Simulation summary

compound	symmetry	case	method	result
graţianite (Bi2MnS4)	-	at 300 K	DFT-r2SCAN	median heat-carrier speed in the least thermally conductive direction 1.2 km s⁻¹; median τ of heat-carrying phonons along the direction of lowest κ 11 ps
CaCu2O2	I4_1/amd, #141	holes in the valence band	r2SCAN+SOC	900 K Seebeck coefficient when doped to 1e+18 carriers per cubic centimeter 795 μV K⁻¹; 900 K Seebeck coefficient when doped to 1e+19 carriers per cubic centimeter 598 μV K⁻¹; 900 K Seebeck coefficient when doped to 1e+20 carriers per cubic centimeter 400 μV K⁻¹; 900 K Seebeck coefficient when doped to 1e+21 carriers per cubic centimeter 206 μV K⁻¹